Simulation summary

According to r2SCAN+rVV10, PaNaK2Te4 in P2/m has an electrons per atom (filled shells, K 3p) of 6.0, a band centre from the valence band top (filled shells, K 3p) of -13.65 eV, an electrons per atom (filled shells, Pa 6d) of 2.8, an electrons per atom (filled shells, Pa 5f) of 1.7, a band centre from the valence band top (filled shells, Pa 5f) of -0.85 eV and an electrons per atom (filled shells, Te 5s) of 1.7. According to r²SCAN, Pd8B2As in C2/m has an electrons per atom (filled shells, As 4p) of 3.5 and a band centre from the Fermi level (filled shells, As 4p) of -4.76 eV. At the r²SCAN level, Al3Ir2NiTi2Zr in Amm2 shows an electrons per atom (filled shells, Ir 5d) of 8.0, a band centre from the Fermi level (filled shells, Ir 5d) of -3.40 eV, an electrons per atom (filled shells, Al 3p) of 2.4 and a band centre from the Fermi level (filled shells, Al 3p) of -3.27 eV. At the r²SCAN level, GaAuPdHf in F-43m shows an electrons per atom (filled shells, Hf 5d) of 3.0, a band centre from the Fermi level (filled shells, Hf 5d) of -3.20 eV, an electrons per atom (filled shells, Pd 4d) of 9.3, a band centre from the Fermi level (filled shells, Pd 4d) of -3.52 eV, an electrons per atom (filled shells, Au 5d) of 9.5 and a band centre from the Fermi level (filled shells, Au 5d) of -5.72 eV. According to r2SCAN+U, ordered PuBr1.5Cl0.5 in C2/m has an electrons per atom (filled shells, Cl 3p) of 5.3 and a band centre from the valence band top (filled shells, Cl 3p) of -6.41 eV. At the r²SCAN level, NiPdPtAl in I-4m2 shows an electrons per atom (filled shells, Ni 3d) of 8.8, a band centre from the Fermi level (filled shells, Ni 3d) of -1.48 eV, an electrons per atom (filled shells, Pd 4d) of 9.4, a band centre from the Fermi level (filled shells, Pd 4d) of -3.58 eV, an electrons per atom (filled shells, Pt 5d) of 9.1 and a band centre from the Fermi level (filled shells, Pt 5d) of -3.87 eV. At the r²SCAN level, Sn2Au4Ca3 in C2/m shows an electrons per atom (filled shells, Au 5d) of 9.7, a band centre from the Fermi level (filled shells, Au 5d) of -4.70 eV, an electrons per atom (filled shells, Sn 5s) of 1.7, a band centre from the Fermi level (filled shells, Sn 5s) of -7.44 eV, an electrons per atom (filled shells, Sn 5p) of 3.5 and a band centre from the Fermi level (filled shells, Sn 5p) of -2.70 eV. According to r²SCAN, W2V11 in R-3m has an electrons per atom (filled shells, V 3d) of 4.0, a band centre from the Fermi level (filled shells, V 3d) of -1.43 eV, an electrons per atom (filled shells, W 5d) of 5.0 and a band centre from the Fermi level (filled shells, W 5d) of -2.11 eV. According to r²SCAN, InZnY4 in P4/mmm has an electrons per atom (filled shells, In 5p) of 2.4 and a band centre from the Fermi level (filled shells, In 5p) of -1.87 eV. According to r2SCAN+rVV10, SnAuBa2Se5 in Cmc21 has an electrons per atom (filled shells, Sn 5p) of 2.0, an electrons per atom (filled shells, Se 4p) of 4.9 and a band centre from the Fermi level (filled shells, Se 4p) of -2.08 eV. According to r²SCAN, Ca2Rb2Si3O9 in Pc has an electrons per atom (filled shells, Rb 4p) of 6.0, a band centre from the valence band top (filled shells, Rb 4p) of -9.03 eV, an electrons per atom (filled shells, Si 3p) of 0.9, a band centre from the valence band top (filled shells, Si 3p) of -3.72 eV, an electrons per atom (filled shells, O 2p) of 5.2 and a band centre from the valence band top (filled shells, O 2p) of -1.97 eV. At the r²SCAN level, LaUO2CN2 in Cm shows an electrons per atom (filled shells, N 2p) of 3.8 and a band centre from the valence band top (filled shells, N 2p) of -6.11 eV. At the r²SCAN level, SnCr4GeN2 in P-6m2 shows an electrons per atom (filled shells, Cr 3d) of 4.8, a band centre from the Fermi level (filled shells, Cr 3d) of -2.81 eV, an electrons per atom (filled shells, Sn 5s) of 1.4, a band centre from the Fermi level (filled shells, Sn 5s) of -8.33 eV, an electrons per atom (filled shells, Sn 5p) of 2.8 and a band centre from the Fermi level (filled shells, Sn 5p) of -4.33 eV. At the r²SCAN level, Sn3In2Sr3 in Cmcm shows an electrons per atom (filled shells, Sn 5p) of 3.3 and a band centre from the Fermi level (filled shells, Sn 5p) of -2.25 eV. At the r²SCAN level, Cu2GaAlS4 in I-42m shows an electrons per atom (filled shells, Cu 3d) of 9.8, a band centre from the valence band top (filled shells, Cu 3d) of -1.83 eV, an electrons per atom (filled shells, Ga 4s) of 1.0, a band centre from the valence band top (filled shells, Ga 4s) of -8.66 eV, an electrons per atom (filled shells, Ga 4p) of 1.7 and an electrons per atom (filled shells, Al 3p) of 1.6. At the r²SCAN level, NbYCa2O6 in Pc shows an electrons per atom (filled shells, Y 4d) of 1.2, a band centre from the valence band top (filled shells, Y 4d) of -2.17 eV, an electrons per atom (filled shells, Nb 4d) of 2.5, a band centre from the valence band top (filled shells, Nb 4d) of -3.20 eV, an electrons per atom (filled shells, O 2p) of 5.1 and a band centre from the valence band top (filled shells, O 2p) of -1.56 eV. According to r²SCAN, BaCuAs2 in Cmcm has an electrons per atom (filled shells, As 4p) of 4.1 and a band centre from the Fermi level (filled shells, As 4p) of -2.96 eV. At the r²SCAN level, CoVB2 in Pnma shows an electrons per atom (filled shells, V 3d) of 3.9, a band centre from the Fermi level (filled shells, V 3d) of -2.59 eV, an electrons per atom (filled shells, Co 3d) of 7.8, a band centre from the Fermi level (filled shells, Co 3d) of -2.48 eV, an electrons per atom (filled shells, B 2p) of 2.6 and a band centre from the Fermi level (filled shells, B 2p) of -5.06 eV. According to r2SCAN+rVV10, Ag2ZnGeTe4 in I-42m has an electrons per atom (filled shells, Ag 4d) of 9.9, a band centre from the Fermi level (filled shells, Ag 4d) of -4.26 eV, an electrons per atom (filled shells, Zn 3d) of 10, a band centre from the Fermi level (filled shells, Zn 3d) of -7.47 eV, an electrons per atom (filled shells, Ge 4s) of 1.4 and a band centre from the Fermi level (filled shells, Ge 4s) of -9.82 eV. At the r²SCAN level, Sr2MgAg4Ge3 in P-4m2 shows an electrons per atom (filled shells, Ag 4d) of 9.8, a band centre from the Fermi level (filled shells, Ag 4d) of -5.21 eV, an electrons per atom (filled shells, Ge 4s) of 1.7, a band centre from the Fermi level (filled shells, Ge 4s) of -8.40 eV, an electrons per atom (filled shells, Ge 4p) of 3.6 and a band centre from the Fermi level (filled shells, Ge 4p) of -2.34 eV. According to r2SCAN+rVV10, Fe2Ga2S5 in P63/mmc has an electrons per atom (filled shells, Fe 3d) of 6.4, a band centre from the Fermi level (filled shells, Fe 3d) of -3.56 eV, an electrons per atom (filled shells, Ga 4s) of 1.0, a band centre from the Fermi level (filled shells, Ga 4s) of -9.44 eV, an electrons per atom (filled shells, Ga 4p) of 1.6 and an electrons per atom (filled shells, S 3p) of 4.7. According to r²SCAN, Ca5BC4Cl3 in Cmcm has an electrons per atom (filled shells, B 2p) of 2.5, an electrons per atom (filled shells, C 2p) of 3.7, a band centre from the valence band top (filled shells, C 2p) of -3.01 eV, an electrons per atom (filled shells, Cl 3p) of 5.8 and a band centre from the valence band top (filled shells, Cl 3p) of -5.42 eV. At the r2SCAN+U level, CoK2F6 in Fm-3m shows an electrons per atom (filled shells, K 3p) of 6.0, a band centre from the valence band top (filled shells, K 3p) of -9.51 eV, an electrons per atom (filled shells, Co 3d) of 6.7, a band centre from the valence band top (filled shells, Co 3d) of -3.32 eV, an electrons per atom (filled shells, F 2p) of 5.6 and a band centre from the valence band top (filled shells, F 2p) of -1.92 eV. According to r2SCAN+rVV10, AgXeF9 in I4/m has an electrons per atom (filled shells, Ag 4d) of 8.9, a band centre from the valence band top (filled shells, Ag 4d) of -2.93 eV, an electrons per atom (filled shells, Xe 5p) of 2.2, a band centre from the valence band top (filled shells, Xe 5p) of -8.11 eV, an electrons per atom (filled shells, F 2p) of 5.5 and a band centre from the valence band top (filled shells, F 2p) of -3.09 eV. According to r²SCAN, HfPt9In2 in P4/mmm has an electrons per atom (filled shells, In 5p) of 2.1 and a band centre from the Fermi level (filled shells, In 5p) of -4.71 eV. According to r²SCAN, AlLa12Si5 in Immm has an electrons per atom (filled shells, La 5d) of 2.2, a band centre from the Fermi level (filled shells, La 5d) of -1.41 eV, an electrons per atom (filled shells, La 4f) of 0.1, a band centre from the Fermi level (filled shells, La 4f) of -1.13 eV, an electrons per atom (filled shells, Al 3p) of 2.3 and a band centre from the Fermi level (filled shells, Al 3p) of -0.96 eV. At the r²SCAN level, Cu3PtY4 in Pmm2 shows an electrons per atom (filled shells, Y 4d) of 2.1, a band centre from the Fermi level (filled shells, Y 4d) of -2.10 eV, an electrons per atom (filled shells, Pt 5d) of 9.0, a band centre from the Fermi level (filled shells, Pt 5d) of -3.70 eV, an electrons per atom (filled shells, Cu 3d) of 9.7 and a band centre from the Fermi level (filled shells, Cu 3d) of -3.34 eV. At the r2SCAN+rVV10 level, RbLaIn2Cl6 in R3 shows an electrons per atom (filled shells, Rb 4p) of 6.0, a band centre from the valence band top (filled shells, Rb 4p) of -9.70 eV, an electrons per atom (filled shells, La 5d) of 1.5, an electrons per atom (filled shells, La 4f) of 0.2, a band centre from the valence band top (filled shells, La 4f) of -2.12 eV and an electrons per atom (filled shells, In 5s) of 1.9. According to r2SCAN+rVV10, InRbCs2Cl6 in Pmmn has an electrons per atom (filled shells, Cs 5p) of 6.0, a band centre from the valence band top (filled shells, Cs 5p) of -6.05 eV, an electrons per atom (filled shells, Rb 4p) of 6.0, a band centre from the valence band top (filled shells, Rb 4p) of -8.37 eV, an electrons per atom (filled shells, In 5s) of 0.8 and a band centre from the valence band top (filled shells, In 5s) of -5.82 eV. At the r2SCAN+U level, CoGdSrO4 in I4mm shows an electrons per atom (filled shells, Gd 5d) of 1.2, a band centre from the valence band top (filled shells, Gd 5d) of -2.48 eV, an electrons per atom (filled shells, Gd 4f) of 7.1, a band centre from the valence band top (filled shells, Gd 4f) of -2.90 eV, an electrons per atom (filled shells, Co 3d) of 7.1 and a band centre from the valence band top (filled shells, Co 3d) of -2.37 eV. At the r²SCAN level, Ca3Au8Sb3 in C2/m shows an electrons per atom (filled shells, Au 5d) of 9.8, a band centre from the Fermi level (filled shells, Au 5d) of -4.65 eV, an electrons per atom (filled shells, Sb 5s) of 1.8, a band centre from the Fermi level (filled shells, Sb 5s) of -9.77 eV, an electrons per atom (filled shells, Sb 5p) of 4.0 and a band centre from the Fermi level (filled shells, Sb 5p) of -3.60 eV. At the r²SCAN level, La2RhPd3As4 in P-4m2 shows an electrons per atom (filled shells, La 5d) of 2.1, a band centre from the Fermi level (filled shells, La 5d) of -2.79 eV, an electrons per atom (filled shells, La 4f) of 0.2, a band centre from the Fermi level (filled shells, La 4f) of -2.01 eV, an electrons per atom (filled shells, Rh 4d) of 8.4 and a band centre from the Fermi level (filled shells, Rh 4d) of -2.35 eV.